Formula  Symmetry  Functional  Result
Ca3V2Si3O12  P-1, No. 2  r2SCAN+U  single-axis rms displacement u_rms (Ca, 0 K) 0.046 angstrom; single-axis rms displacement u_rms (V, 0 K) 0.036 angstrom; single-axis rms displacement u_rms (Si, 0 K) 0.039 angstrom; single-axis rms displacement u_rms (O, 0 K) 0.052 angstrom
monazite-type PuPO4  -  r²SCAN  single-axis rms displacement u_rms (Pu, 0 K) 0.028 angstrom; single-axis rms displacement u_rms (P, 0 K) 0.039 angstrom; single-axis rms displacement u_rms (O, 0 K) 0.058 angstrom
Ni5O8  R-3m, No. 166  r2SCAN+U  single-axis rms displacement u_rms (Ni, 0 K) 0.035 angstrom; single-axis rms displacement u_rms (O, 0 K) 0.049 angstrom
6H-BaTcO3  P6_3/mmc, No. 194  r²SCAN  single-axis rms displacement u_rms (Ba, 0 K) 0.036 angstrom; single-axis rms displacement u_rms (Tc, 0 K) 0.030 angstrom; single-axis rms displacement u_rms (O, 0 K) 0.057 angstrom
InAsO4·H2O  P-1, No. 2  r²SCAN  single-axis rms displacement u_rms (In, 0 K) 0.035 angstrom; single-axis rms displacement u_rms (H, 0 K) 0.141 angstrom; single-axis rms displacement u_rms (As, 0 K) 0.035 angstrom; single-axis rms displacement u_rms (O, 0 K) 0.062 angstrom
Pd2Te3  P-3m1, No. 164  r2SCAN+rVV10  single-axis rms displacement u_rms (Pd, 0 K) 0.040 angstrom; single-axis rms displacement u_rms (Te, 0 K) 0.039 angstrom
TaS2  R-3m  r2SCAN+rVV10  single-axis rms displacement u_rms (Ta, 0 K) 0.032 angstrom; single-axis rms displacement u_rms (S, 0 K) 0.045 angstrom
TiFeAs  P-62m  r²SCAN  single-axis rms displacement u_rms (Ti, 0 K) 0.042 angstrom; single-axis rms displacement u_rms (Fe, 0 K) 0.042 angstrom; single-axis rms displacement u_rms (As, 0 K) 0.036 angstrom
GaSiO3  P-31m, No. 162  r²SCAN  single-axis rms displacement u_rms (Ga, 0 K) 0.036 angstrom; single-axis rms displacement u_rms (Si, 0 K) 0.039 angstrom; single-axis rms displacement u_rms (O, 0 K) 0.048 angstrom
Rh2O3  R-3c, No. 167  r²SCAN  single-axis rms displacement u_rms (Rh, 0 K) 0.028 angstrom; single-axis rms displacement u_rms (O, 0 K) 0.048 angstrom
SrHfTe3  C2/m, No. 12  r2SCAN+rVV10  single-axis rms displacement u_rms (Sr, 0 K) 0.047 angstrom; single-axis rms displacement u_rms (Hf, 0 K) 0.038 angstrom; single-axis rms displacement u_rms (Te, 0 K) 0.041 angstrom
NdEr3S6  P21/m  r²SCAN  single-axis rms displacement u_rms (Nd, 0 K) 0.035 angstrom; single-axis rms displacement u_rms (Er, 0 K) 0.034 angstrom; single-axis rms displacement u_rms (S, 0 K) 0.050 angstrom
Cu2ScO4  C2/c  r²SCAN  single-axis rms displacement u_rms (Cu, 0 K) 0.037 angstrom; single-axis rms displacement u_rms (Sc, 0 K) 0.042 angstrom; single-axis rms displacement u_rms (O, 0 K) 0.053 angstrom
RbGdO2  R-3m, No. 166  r²SCAN  single-axis rms displacement u_rms (Rb, 0 K) 0.047 angstrom; single-axis rms displacement u_rms (Gd, 0 K) 0.031 angstrom; single-axis rms displacement u_rms (O, 0 K) 0.059 angstrom
Sr6HoSc(BO3)6  R-3, No. 148  r²SCAN  single-axis rms displacement u_rms (Sr, 0 K) 0.041 angstrom; single-axis rms displacement u_rms (Ho, 0 K) 0.032 angstrom; single-axis rms displacement u_rms (Sc, 0 K) 0.040 angstrom; single-axis rms displacement u_rms (B, 0 K) 0.053 angstrom; single-axis rms displacement u_rms (O, 0 K) 0.060 angstrom
Y4AgBiS8  R3m, No. 160  r2SCAN+rVV10  single-axis rms displacement u_rms (Ag, 0 K) 0.052 angstrom; single-axis rms displacement u_rms (Y, 0 K) 0.043 angstrom; single-axis rms displacement u_rms (Bi, 0 K) 0.037 angstrom; single-axis rms displacement u_rms (S, 0 K) 0.054 angstrom
MnInCr4Se8  F-43m, No. 216  r²SCAN  single-axis rms displacement u_rms (Mn, 0 K) 0.048 angstrom; single-axis rms displacement u_rms (In, 0 K) 0.040 angstrom; single-axis rms displacement u_rms (Cr, 0 K) 0.044 angstrom; single-axis rms displacement u_rms (Se, 0 K) 0.042 angstrom
YSb3O9  P21/m  r²SCAN  single-axis rms displacement u_rms (Y, 0 K) 0.034 angstrom; single-axis rms displacement u_rms (Sb, 0 K) 0.028 angstrom; single-axis rms displacement u_rms (O, 0 K) 0.054 angstrom
K6IBr5  C2/m  r2SCAN+rVV10  single-axis rms displacement u_rms (K, 0 K) 0.067 angstrom; single-axis rms displacement u_rms (I, 0 K) 0.051 angstrom; single-axis rms displacement u_rms (Br, 0 K) 0.057 angstrom
YbCoGa5  P4/mmm, No. 123  r²SCAN  single-axis rms displacement u_rms (Yb, 0 K) 0.030 angstrom; single-axis rms displacement u_rms (Co, 0 K) 0.040 angstrom; single-axis rms displacement u_rms (Ga, 0 K) 0.044 angstrom
Cu3Si  Pmmn, No. 59  r²SCAN  single-axis rms displacement u_rms (Cu, 0 K) 0.044 angstrom; single-axis rms displacement u_rms (Si, 0 K) 0.050 angstrom
YGaSi  Imma  r²SCAN  single-axis rms displacement u_rms (Y, 0 K) 0.039 angstrom; single-axis rms displacement u_rms (Ga, 0 K) 0.045 angstrom; single-axis rms displacement u_rms (Si, 0 K) 0.051 angstrom
A-type Ce2O3  -  r2SCAN+U  single-axis rms displacement u_rms (Ce, 0 K) 0.033 angstrom; single-axis rms displacement u_rms (O, 0 K) 0.062 angstrom
LaCrSeO6  P-31c  r2SCAN+U  single-axis rms displacement u_rms (La, 0 K) 0.035 angstrom; single-axis rms displacement u_rms (Cr, 0 K) 0.037 angstrom; single-axis rms displacement u_rms (Se, 0 K) 0.032 angstrom; single-axis rms displacement u_rms (O, 0 K) 0.055 angstrom
perovskite RbCuF3  I4/mcm, No. 140  r²SCAN  single-axis rms displacement u_rms (Rb, 0 K) 0.047 angstrom; single-axis rms displacement u_rms (Cu, 0 K) 0.043 angstrom; single-axis rms displacement u_rms (F, 0 K) 0.066 angstrom
Ba6Ni5O15  R32  r2SCAN+U  single-axis rms displacement u_rms (Ba, 0 K) 0.036 angstrom; single-axis rms displacement u_rms (Ni, 0 K) 0.037 angstrom; single-axis rms displacement u_rms (O, 0 K) 0.057 angstrom
PH4Br  P4/nmm  r2SCAN+rVV10  single-axis rms displacement u_rms (P, 0 K) 0.068 angstrom; single-axis rms displacement u_rms (H, 0 K) 0.154 angstrom; single-axis rms displacement u_rms (Br, 0 K) 0.055 angstrom
BaDy2MnO5  Pnma, No. 62  r2SCAN+U  single-axis rms displacement u_rms (Ba, 0 K) 0.038 angstrom; single-axis rms displacement u_rms (Dy, 0 K) 0.029 angstrom; single-axis rms displacement u_rms (Mn, 0 K) 0.040 angstrom; single-axis rms displacement u_rms (O, 0 K) 0.059 angstrom
CsI2Br  Pnma, No. 62  r2SCAN+rVV10  single-axis rms displacement u_rms (Cs, 0 K) 0.053 angstrom; single-axis rms displacement u_rms (I, 0 K) 0.051 angstrom; single-axis rms displacement u_rms (Br, 0 K) 0.058 angstrom
YHSe  P-6m2  r²SCAN  single-axis rms displacement u_rms (Y, 0 K) 0.036 angstrom; single-axis rms displacement u_rms (H, 0 K) 0.132 angstrom; single-axis rms displacement u_rms (Se, 0 K) 0.039 angstrom
Y2ScAlO6  P2_1/c, No. 14  r²SCAN  single-axis rms displacement u_rms (Y, 0 K) 0.035 angstrom; single-axis rms displacement u_rms (Sc, 0 K) 0.038 angstrom; single-axis rms displacement u_rms (Al, 0 K) 0.042 angstrom; single-axis rms displacement u_rms (O, 0 K) 0.053 angstrom
ilmenite-type CaSnO3  -  r²SCAN  single-axis rms displacement u_rms (Ca, 0 K) 0.046 angstrom; single-axis rms displacement u_rms (Sn, 0 K) 0.031 angstrom; single-axis rms displacement u_rms (O, 0 K) 0.055 angstrom